Calculated properties

Compound; Symmetry; System; Theory; Remark; Result
bismuth disulfide; C2/m; +1.6% [001] uniaxial strain; CHGNet 0.3.0+D3(BJ) (machine-learned potential); doubtful: it relaxed to a cell whose proportions differ from the given one's by over 8%; "E_strain -1.284 meV atom⁻¹; uniaxial normal stress (compression negative) 0.197 GPa"
NY5; R-3m; -; r²SCAN; -; bulk modulus K 54 GPa